Calculated properties

amorphous SiO2 with 4.1 OH per nm², reaction O-[C3H9Si]* + Ru(EtCp)2 → O-Ru(EtCp)* + [C3H9Si]EtCp (Ru(EtCp)2 = bis(ethylcyclopentadienyl)ruthenium) at a full inhibitor layer of hexamethyldisilazane (bound by SiMe3(NHSiMe3) + H* → SiC3H9* + SiC3H11N; 2.8 per nm²), less one molecule per cell,, 1.45 nm² cell by HSE06-D3(BJ)//r2SCAN+rVV10 (remark: not checked against measurements; a higher saddle may lie on the way; from a constrained structure, not a true saddle; one patch of a glass that a learned potential made; the slab has a lower form) => energy of the transition state with respect to the separated reactants 3.26 eV, activation energy Ea referenced to the adsorbed state 4.08 eV